DFT results

- cubic CoRuScZr (No. 216): DFT-r2SCAN interband imaginary permittivity ε″ at 0.5 eV 20, interband imaginary permittivity ε″ at 0.75 eV 35, interband imaginary permittivity ε″ at 1 eV 25, interband imaginary permittivity ε″ at 1.25 eV 22, interband imaginary permittivity ε″ at 1.5 eV 22, interband imaginary permittivity ε″ at 2 eV 21
- Fe3Ru (P4/mmm): DFT-r2SCAN ⟨q_Bader⟩(Fe) 0.18 e, ⟨q_Bader⟩(Ru) -0.54 e
- triclinic C13H17ClN2O (No. 2): r2SCAN+rVV10 stiffness matrix element C24 1.7 GPa, stiffness matrix element C25 -0.7 GPa, stiffness matrix element C26 -1.5 GPa, stiffness matrix element C34 -3.1 GPa, stiffness matrix element C35 -0.1 GPa, stiffness matrix element C36 -0.7 GPa
- triclinic F10SbV (No. 2): r2SCAN+rVV10 conduction-band effective mass 19.00 m0
- monoclinic Na2NpS4Sc (No. 10): DFT-r2SCAN per-atom electron population of the occupied Sc(3d) states 1.5, per-atom electron population of the occupied Np(6d) states 2.0, per-atom electron population of the occupied Np(5f) states 4.2, DOS-weighted average of E − E_VBM over occupied Np 5f states -0.84 eV, per-atom electron population of the occupied S(3p) states 4.8, DOS-weighted average of E − E_VBM over occupied S 3p states -3.67 eV
- CaCu3Al2 (P6/mmm): DFT-r2SCAN interband imaginary permittivity ε″ at 3 eV 6.7, interband imaginary permittivity ε″ at 5 eV 6.5
- trigonal CuGa6Pd2 (No. 164): DFT-r2SCAN V_zz(Pd) -2.53 ×10²¹ V/m², electric field gradient asymmetry η at the palladium nucleus 0.00, Pd NQCC (absolute value) 40.4 MHz, highest-frequency Pd NQR line 12.1 MHz, V_zz(Cu) 0.85 ×10²¹ V/m², electric field gradient asymmetry η at the copper nucleus 0.00
- monoclinic C12H10CrO3S (No. 4): DFT-HSE06 calculated smallest direct gap 4.12 eV, calculated E_g^SOC 4.11 eV
- YNi3Ga2 (P-62m): DFT-r2SCAN 450 nm reflectance 48 %, 550 nm reflectance 54 %, 633 nm reflectance 54 %, 650 nm reflectance 54 %
- Cs2W3O9(TeO3) (P63): DFT-r2SCAN stiffness matrix element C11 157 GPa, stiffness matrix element C12 63.9 GPa, stiffness matrix element C13 29.6 GPa, stiffness matrix element C33 49.7 GPa, stiffness matrix element C44 19.2 GPa
- rhombohedral Br2I4Pb3 (No. 166): r2SCAN+rVV10 shifted to the HSE06 gap direct-transition absorption onset at α = 1 × 10⁴ cm⁻¹ 3.30 eV, calculated onset energy in excess of the band gap E_g 0.40 eV, direct-transition absorption onset at α = 10 × 10⁴ cm⁻¹ 3.80 eV, linear absorption coefficient (direct transitions, 589 nm) 0.00 per μm, photovoltaic efficiency limit of a 0.5 μm film from direct optical transitions 2.8 %
- orthorhombic Mn2PuSe4 (No. 63): DFT-r2SCAN closest Mn–Se contact distance 2.56 Å, closest Pu–Se contact distance 2.89 Å